DFT results

| Formula | Space group | Case | Method | Lattice strain Δd/d$_{0}$ of the (0001) planes [%] |
|---|---|---|---|---|
| GeSb$_{2}$Se$_{4}$ | R$\bar{3}$m | (0001) in-plane biaxial strain of -1.5% | DFT (PBEsol) | 2.408 |
| SnGeTe2 | R-3m | -0.8% biaxial strain in the (0001) plane | DFT (r2SCAN) | 0.676 |
| GeSi7 | R3m | -4.5% biaxial strain in the (0001) plane | DFT-LDA | 2.369 |
| FeI$_{2}$ | P$\bar{3}$m1 | (0001) in-plane biaxial strain of +3% | rev-vdW-DF2 | -1.945 |
| VReS2Te2 | P-6m2 | +2% (0001) biaxial strain | PBE+D3(BJ) | -1.067 |
| ordered Mg$_{0.5}$Zn$_{0.5}$O | R3m | (0001) in-plane biaxial strain of -0.8% | DFT (PBEsol) | 0.601 |
| TaNb5N6 | P-6m2 | -1.2% biaxial strain in the (0001) plane | DFT (PBE) | 0.640 |
| Ga3Al3P5As | P3m1 | +1% biaxial strain in the (0001) plane | DFT (PBEsol) | -0.433 |
| ordered GaP$_{0.2}$As$_{0.8}$ | R3m | (0001) in-plane biaxial strain of +1.5% | DFT (r2SCAN) | -0.626 |
| La$_{2}$ScAlO$_{6}$ | R$\bar{3}$ | (0001) in-plane biaxial strain of +1% | DFT (PBEsol) | -0.662 |
| MnBi$_{2}$Te$_{4}$ | R$\bar{3}$m | (0001) in-plane biaxial strain of +3% | rev-vdW-DF2 | -3.337 |
| CSi$_{3}$ | R3m | (0001) in-plane biaxial strain of -2.4% | DFT (PBE) | 1.802 |